Computed values

We ran rev-vdW-DF2 on adsorbed RhF6 on RhAl(110) (mixed Al/Rh termination, F precoverage 9.9 nm⁻²) (1.01 nm² of surface per periodic cell) (remark: the surface itself rearranges; the layer rearranges into a lower form than its reference; an adsorbed state may be short-lived; it may split as it lands; the layer has a lower arrangement that the search missed; the search may have missed a lower arrangement of the layer; may include a further rebuilding of the surface) and found that its closest Rh(ads)–Al(surf) contact is 2.91 Å, its closest F(ads)–Al(surf) contact is 1.79 Å, its closest F(ads)–Rh(surf) contact is 2.39 Å and its maximum Rh-F bond length within the adsorbate is 2.13 Å.